Calculated properties

AlBN₂ (P4̄m2, tetragonal), (001) plane strained biaxially by +2% | DD-r2SCANH | theoretical VBM–CBM gap: 4.82 eV
V₂LaSi₂C (P4/mmm, tetragonal) | BEEF-vdW | theoretical VBM–CBM gap: 0.00 eV
Zn₃Cd₂SeTe₄ (R3m, rhombohedral) | DFT (PBEsol) | theoretical VBM–CBM gap: 0.52 eV
Sn2GeSiAs4 (I-42m) | hybrid DFT (HSE06) | theoretical VBM–CBM gap: 0.00 eV
Sc2ZrN3 (Immm), -1.5% uniaxial strain along [010], other dimensions held | HSE12s | theoretical VBM–CBM gap: 0.00 eV
anatase TiO2 (I41/amd) | LDA (VWN) | theoretical VBM–CBM gap: 2.03 eV; vs measured: band gap = 3.2 eV (anatase, bulk)
Be₄GeSn (R3̄m, rhombohedral) | SCAN | theoretical VBM–CBM gap: 0.00 eV
MgCsSbBr₆ (P312, trigonal) | DFT (PBEsol) | theoretical VBM–CBM gap: 3.04 eV